Simulation summary

[r²SCAN] zinc-doped AlAs (F-43m) with a dopant concentration of 3.4×10²⁰ atoms/cm³ (1.56% of the aluminum replaced), periodic neutral impurities, r2SCAN lattice of the undoped host, spin-orbit coupling neglected (remark: not checked against measurements): Fermi level depth below the valence band maximum (undoped host, rigid-band approximation, same hole concentration) = 0.090 eV, electronic density of states at EF from the undoped band structure, held rigid with the same number of valence band holes = 5.6e+21 per eV per cm³
[TASK on r2SCAN geometries] germanium-doped AlSb (F-43m) with a dopant concentration of 5.4×10²⁰ atoms/cm³ (3.12% of the antimony replaced), non-SOC calculation, ordered array of charge-neutral dopants, undoped r2SCAN+rVV10 cell parameters (remark: not checked against measurements): distance of EF below the VB edge = 0.176 eV, depth of the Fermi level below the CBM = 2.221 eV
[r²SCAN] carbon-doped InSb (F-43m) with a dopant concentration of 4.5×10²⁰ atoms/cm³ (3.12% of the antimony replaced), non-SOC calculation, ordered array of charge-neutral dopants, undoped r2SCAN+rVV10 cell parameters (remark: not checked against measurements; the doped cell's gap is inverted): distance of EF below the VB edge = 0.180 eV, depth of the Fermi level below the CBM = 0.064 eV
[LAK on r2SCAN geometries] arsenic-doped CdTe (F-43m) with a dopant concentration of 2.3×10²⁰ atoms/cm³ (1.56% of the tellurium replaced), non-SOC calculation, ordered array of charge-neutral dopants, undoped r2SCAN+rVV10 cell parameters (remark: not checked against measurements): Fermi level depth below the valence band maximum (undoped host, rigid-band approximation, same hole concentration) = 0.080 eV, electronic density of states at EF from the undoped band structure, held rigid with the same number of valence band holes = 4.3e+21 per eV per cm³
[HSE06 on r2SCAN geometries] C-doped cubic BN (F-43m) with 6.25% of the N sites substituted (5.3×10²¹ cm⁻³), periodic neutral impurities, r2SCAN lattice of the undoped host, spin-orbit coupling neglected (remark: not checked against measurements): Fermi level depth below the valence band maximum (undoped host, rigid-band approximation, same hole concentration) = 0.521 eV, electronic density of states at EF from the undoped band structure, held rigid with the same number of valence band holes = 1.6e+22 per eV per cm³
[r²SCAN] Zn-substituted Ge (Fd-3m, dopant site fraction 3.12%, dopant density 1.4×10²¹ cm⁻³), periodically doped with neutral impurities, r2SCAN cell parameters from before doping, excluding SOC, CB edge read at the L point (remark: not checked against measurements): Fermi level depth below the valence band maximum (undoped host, rigid-band approximation, same hole concentration) = 0.729 eV, electronic density of states at EF from the undoped band structure, held rigid with the same number of valence band holes = 6.9e+21 per eV per cm³
[r²SCAN] zinc-doped AlAs (F-43m) with a dopant concentration of 6.8×10²⁰ atoms/cm³ (3.12% of the aluminum replaced), periodic neutral impurities, r2SCAN lattice of the undoped host, spin-orbit coupling neglected (remark: not checked against measurements): distance of EF below the VB edge = 0.132 eV, depth of the Fermi level below the CBM = 1.893 eV
[LAK on r2SCAN geometries] nitrogen-doped ZnTe (F-43m) with a dopant concentration of 2.8×10²⁰ atoms/cm³ (1.56% of the tellurium replaced), non-SOC calculation, ordered array of charge-neutral dopants, undoped r2SCAN+rVV10 cell parameters (remark: not checked against measurements): distance of EF below the VB edge = 0.095 eV
[TASK on r2SCAN geometries] Si-substituted BAs (F-43m, As-site dopant fraction 3.12%, dopant concentration 1.1×10²¹ cm⁻³), periodic neutral impurities, r2SCAN lattice of the undoped host, spin-orbit coupling neglected (remark: not checked against measurements): Fermi level depth below the valence band maximum (undoped host, rigid-band approximation, same hole concentration) = 0.440 eV, electronic density of states at EF from the undoped band structure, held rigid with the same number of valence band holes = 4.2e+21 per eV per cm³
[TASK on r2SCAN geometries] 0.781 at.% Cd-substituted Ge (Fd-3m, impurity density 3.4×10²⁰ cm⁻³), periodically doped with neutral impurities, r2SCAN cell parameters from before doping, excluding SOC, CB edge read at the L point (remark: not checked against measurements): Fermi level depth below the valence band maximum (undoped host, rigid-band approximation, same hole concentration) = 0.361 eV, electronic density of states at EF from the undoped band structure, held rigid with the same number of valence band holes = 3.1e+21 per eV per cm³
[LAK on r2SCAN geometries] ZnTe (F-43m) with Sb on 6.25% of the Te sites (1.1×10²¹ cm⁻³), periodic array of neutral dopants, at the undoped r2SCAN+rVV10 lattice, no spin-orbit coupling (remark: not checked against measurements): valence band maximum relative to the Fermi level in the undoped crystal with the same hole density and a uniform neutralising background = 0.251 eV
[LAK on r2SCAN geometries] Si3Ge (P-4m2) with In on 3.12% of the Ge sites (3.8×10²⁰ cm⁻³), ordered alloy, periodic array of neutral dopants, at the undoped r2SCAN lattice, no spin-orbit coupling (remark: not checked against measurements): distance of EF below the VB edge = 0.170 eV, depth of the Fermi level below the CBM = 0.983 eV
[LAK on r2SCAN geometries] SiGe (F-43m) with V on 3.12% of the Si sites (7.3×10²⁰ cm⁻³), ordered alloy, periodic array of neutral dopants, at the undoped r2SCAN lattice, no spin-orbit coupling (remark: not checked against measurements): distance of EF below the VB edge = 0.178 eV, depth of the Fermi level below the CBM = 1.372 eV
[HSE06 on r2SCAN geometries] Hg-substituted GaAs (F-43m, Ga-site dopant fraction 6.25%, dopant concentration 1.4×10²¹ cm⁻³), periodic neutral impurities, r2SCAN lattice of the undoped host, spin-orbit coupling neglected (remark: not checked against measurements): valence band maximum relative to the Fermi level in the undoped crystal with the same hole density and a uniform neutralising background = 0.358 eV
[TASK on r2SCAN geometries] InP (F-43m) with Ca on 6.25% of the In sites (1.2×10²¹ cm⁻³), periodic array of neutral dopants, at the undoped r2SCAN+rVV10 lattice, no spin-orbit coupling (remark: not checked against measurements): valence band maximum relative to the Fermi level in the undoped crystal with the same hole density and a uniform neutralising background = 0.283 eV
[LAK on r2SCAN geometries] AlSb (F-43m) with Zn on 6.25% of the Al sites (1.1×10²¹ cm⁻³), periodic array of neutral dopants, at the undoped r2SCAN+rVV10 lattice, no spin-orbit coupling (remark: not checked against measurements): valence band maximum relative to the Fermi level in the undoped crystal with the same hole density and a uniform neutralising background = 0.280 eV